Computed values

K2NiF4-type TiSr2O4 / DFT-PBEsol / unit cell dimension a 3.876 angstrom / lattice constant c 12.52 angstrom [measured: a = 3.88, c = 12.6 Å (K2NiF4 type, X-ray diffraction)]
rock-salt CaSe [Fm-3m] / DFT-PBEsol / unit cell dimension a 5.876 angstrom / crystal density 3.898 g/cm3 / mean nearest-neighbor separation 2.938 angstrom / average distance from Ca to its 6 nearest neighbors 2.938 angstrom [measured: a = 5.92 Å (cF8), density 3.82 g/cm³]
PdSr2O3 [Immm], Au_Pd defect, site fraction 1/5 / DFT-PBEsol / unit cell dimension a 3.496 angstrom / b lattice parameter 4.031 angstrom / lattice constant c 12.72 angstrom / average nearest-neighbor distance at the 4-coordinate dopant site 2.048 angstrom / change in average atomic volume 1.042 %
VNbN2 [P-6m2] / DFT-PBE / unit cell dimension a 2.866 angstrom / lattice constant c 5.532 angstrom
GeP3 [R-3m] / DFT-PBEsol / unit cell dimension a 7.052 angstrom / lattice constant c 9.502 angstrom / crystal density 4.030 g/cm3 / mean nearest-neighbor separation 2.296 angstrom / shortest interatomic distance 2.240 angstrom [measured: a = 6.989, c = 9.986 Å (SnP3 type, high-pressure phase, hexagonal axes)]
NiCoIrSi6 [I4mm] / DFT-PBE / unit cell dimension a 3.864 angstrom / lattice constant c 16.77 angstrom / crystal density 6.346 g/cm3 / mean nearest-neighbor separation 2.353 angstrom / shortest interatomic distance 2.316 angstrom
TiCoNiSi6 [P3m1], Cu substituting for Si (next to 3 Co, 6 Si and 1 Ti), 1 in 24 / DFT-PBE / unit cell dimension a 3.687 angstrom / lattice constant c 10.92 angstrom / average nearest-neighbor distance at the 10-coordinate dopant site 2.602 angstrom / change in average atomic volume 0.212 %
Pb3Se2Te [C2/m], Bi_Se defect, site fraction 1/10 / DFT-PBE / unit cell dimension a 7.835 angstrom / b lattice parameter 13.46 angstrom / lattice constant c 4.473 angstrom / average nearest-neighbor distance at the 6-coordinate dopant site 3.211 angstrom / change in average atomic volume 0.794 %
AgAl5 [P2/m] / DFT (LDA) / unit cell dimension a 4.873 angstrom / b lattice parameter 2.870 angstrom / lattice constant c 6.795 angstrom
Al3Ba3SiGe2 [R32] / DFT-PBE / unit cell dimension a 7.548 angstrom / lattice constant c 15.54 angstrom
cubic perovskite RbCdF3, K incorporated on the Rb sublattice, substitution level 1/8 / DFT (r2SCAN) / unit cell dimension a 4.425 angstrom / average nearest-neighbor distance at the 12-coordinate dopant site 3.107 angstrom / change in average atomic volume -0.255 %
TiGeO4 [C2/c] / DFT (r2SCAN) / unit cell dimension a 6.649 angstrom / b lattice parameter 10.29 angstrom / lattice constant c 4.704 angstrom